Calculated properties

With r2SCAN, we obtain for monoclinic AlWO₄(100) (No. 12) a surface energy of 1.72 J/m².
With r2SCAN, we obtain for alpha-SnSe(111) a surface energy of 0.27 J/m².
With r2SCAN, we obtain for tetragonal OsPtAl₂(001) (No. 123) a surface energy of 2.50 J/m².
With r2SCAN, we obtain for monoclinic K₆Ta₃Nb₃O₁₂(BO₃)₄(001) (No. 6) (alternative slab cut) a surface energy of 0.92 J/m².
Calculations on orthorhombic NbNiIr(100) (No. 62) (NSP calculation) with r2SCAN yield a surface energy of 2.26 J/m².
Calculations on rhombohedral Sc₂MgIr₂Sb₂(011̄5) (No. 166) with r2SCAN yield a surface energy of 1.02 J/m².
With r2SCAN, we obtain for beta-PbO₂(101) (No. 136) a surface energy of 0.98 J/m².
Calculations on orthorhombic Cs₃ReO₅(010) (No. 19) with r2SCAN yield a surface energy of 0.22 J/m².
With r2SCAN, we obtain for rhombohedral LiTi₃C₂O₂(0001) (No. 166) a surface energy of 1.00 J/m².
With r2SCAN, we obtain for triclinic Ga₂Al₃BiSb₃As(223) (No. 1) a surface energy of 0.60 J/m².
With r2SCAN, we obtain for hexagonal RbAg₂Au₃(101̄0) (No. 191) a surface energy of 0.60 J/m².
With r2SCAN, we obtain for tetragonal Fe₂SnS₄(101) (No. 111) a surface energy of 0.49 J/m².
Calculations on tetragonal NiSb₂O₆(100) (No. 136) with r2SCAN+U yield a surface energy of 1.48 J/m².
Calculations on rhombohedral Pb₃Sb₄O₉(101̄1) (No. 146) with r2SCAN (remark: may be polar) yield a surface energy of 0.44 J/m².
Calculations on the (11-1) surface of Ni5CoS4 (C2) (no spin) with PBEsol yield a surface energy of 0.97 J/m².
With r2SCAN, we obtain for monoclinic Ra₂TiO₄(103̄) (No. 14) a surface energy of 0.67 J/m².
Calculations on the (0001) surface of NaTa3Ir3CuSnGeSb2 (R3m) with r2SCAN yield a surface energy of 0.26 J/m².
With r2SCAN+rVV10, we obtain for monoclinic Cs₄Te₃S₃(201) (No. 4) a surface energy of 0.31 J/m².
With r2SCAN, we obtain for rhombohedral Ti₈C₅(011̄5) (No. 166) a surface energy of 2.60 J/m².
With r2SCAN, we obtain for orthorhombic MgGaAlO₄(130) (No. 74) a surface energy of 1.62 J/m².
With r2SCAN+rVV10, we obtain for the (11-1) surface of α-CF4 (C2/c) a surface energy of 0.09 J/m².
Calculations on cubic LiAuAl₂(110) (No. 225) with r2SCAN yield a surface energy of 0.50 J/m².
With r2SCAN, we obtain for L11 PtCu(022̄1) (No. 166) a surface energy of 1.95 J/m².
With r2SCAN, we obtain for the (0001) surface of MgSi12C12 (P3m1) (remark: may be polar) a surface energy of 1.86 J/m².
Calculations on hexagonal Mg₂Zn₃Ga(112̄0) (No. 194) with r2SCAN yield a surface energy of 0.90 J/m².
With PBEsol, we obtain for cubic CaNbPd₆(331) (No. 225) a surface energy of 1.87 J/m².
Calculations on triclinic Cs₄Te₂Se₃S(12̄0) (No. 1) with r2SCAN+rVV10 yield a surface energy of 0.32 J/m².
With r2SCAN, we obtain for trigonal Ta₉Os₈AuSn₃Sb₆(21̄1̄1) (No. 157) (remark: may be polar) a surface energy of 1.98 J/m².
With r2SCAN, we obtain for the (01-12) surface of Rb2PtF6 (P-3m1) a surface energy of 0.20 J/m².
Calculations on monoclinic CsMoOBr₂F₃(111) (No. 12) with r2SCAN+rVV10 yield a surface energy of 0.18 J/m².
Calculations on orthorhombic Cs₂Te₃(130) (No. 36) with r2SCAN+rVV10 yield a surface energy of 0.28 J/m².
Calculations on cubic MgAg₇(100) (No. 225) with r2SCAN yield a surface energy of 1.00 J/m².